Simulation summary

Sr2Ca4La (P3m1), (11-20) surface, 9.7 Å film
functional: HISS
remark: doubtful: it includes the strain energy of another functional's geometry
surface energy: 0.46 J/m²

AgMgCl3 (11-20) surface (R-3, No. 148), film thickness 6.5 Å
functional: HSE06
surface energy: 0.17 J/m²

AlInCu2Te4 (100) surface (I-4, No. 82), film thickness 15.2 Å
functional: PET-OMat-S (machine-learned potential)
surface energy: 0.48 J/m²

UBC (Cmcm), (100) surface, 3.6 Å film
functional: SG4
remark: doubtful: it includes the strain energy of another functional's geometry
surface energy: 2.79 J/m²

InSnSb (P3m1), (11-20) surface, 4.3 Å film
functional: r2SCAN
surface energy: 0.37 J/m²

Co2PdGe2 (100) surface (P4/mbm, No. 127), film thickness 6.8 Å
functional: HSE06
remark: doubtful: it includes the strain energy of another functional's geometry
surface energy: 0.52 J/m²

Cd5Se3Te2 (100) surface (I-4m2, No. 119), film thickness 8.8 Å
functional: LDA
remark: doubtful: it includes the strain energy of another functional's geometry
surface energy: 0.36 J/m²

ULaAs2 (110) surface (P4/mmm, No. 123), film thickness 8.8 Å
functional: HSE06
remark: doubtful: it includes the strain energy of another functional's geometry
surface energy: 0.57 J/m²